* monoclinic C₄H₁₂N₂O₈SeU (space group C2/m): r2SCAN shifted to the HSE06 gap + spin-orbit coupling zero-frequency electronic refractive index 1.65, electronic part of the relative permittivity (εel) 2.74, real refractive index (589 nm) 1.68, long-wavelength birefringence 0.057, birefringence at a wavelength of 589 nm 0.069, Abbe's number 37
* Ba2BN2Br (space group R-3m): r2SCAN+rVV10 zz component of the Ba electric-field-gradient tensor in its principal axis system 14.9 ×10²¹ V/m², ηQ(Ba) 0.00, magnitude of the Ba quadrupole coupling constant 85.1 MHz, highest NQR transition frequency for Ba 42.5 MHz, zz component of the B electric-field-gradient tensor in its principal axis system -3.45 ×10²¹ V/m², ηQ(B) 0.00
* monoclinic Ca6 Co3 Fe1 O12 (space group C2): HSE06 hybrid DFT calculated smallest direct band-gap energy Eg,dir 2.63 eV
* LiCmCl4 (space group I41/a): r2SCAN meta-GGA M_tot 7 μB per formula unit, Js 0.58 T
* triclinic Bi2 Mn1 O6 Tl1 (space group P1): HSE06 hybrid DFT calculated band gap Eg 2.30 eV
* orthorhombic Fe1 O10 Se4 (space group Pnc2): r2SCAN+U shifted to the HSE06 gap refractive index along the a axis at 589 nm 1.02, refractive index for 589 nm light polarised parallel to the b-axis 1.81, refractive index at 589 nm for light polarized along c 1.90
* SrLa3Pd8 (space group P3m1): r2SCAN meta-GGA calculated band gap Eg 0.00 eV
* orthorhombic vanadium antimonide (space group Pmma): r2SCAN+rVV10 E_form -0.08 eV atom⁻¹